DFT results

bare θ-TaN(0001), ending in Ta, Cl atom (in ClMo; bonded to Mo, and to 3 Ta of the surface) of reacted MoO2Cl2 (split into ClMo (on Ta), 2 × O (on Ta) and Cl (on Ta)), coverage 1.12 per nm²
functional: r2SCAN+rVV10
remark: the surface is metastable, as it has a lower form; other products may be lower
d_Cl-Mo: 2.58 angstrom
minimum Cl–Ta bond distance to the substrate: 2.51 angstrom
d_max(Cl–Ta_surf): 2.62 angstrom
height above the topmost non-hydrogen atom of the adsorbate-free surface: 1.9 angstrom

(101) face of alpha-cristobalite SiO₂ with 2.4 O-bound trimethylsilyl groups and 2.4 OH groups per square nanometre, Cl atom (bonded to Mo; one of 3 alike) of intact adsorbed MoCl5, adsorption density 0.61 nm⁻²
functional: r2SCAN+rVV10
remark: one of several forms of this termination
d_Cl-Mo: 2.27 angstrom
height above the topmost non-hydrogen atom of the adsorbate-free surface: -0.8 angstrom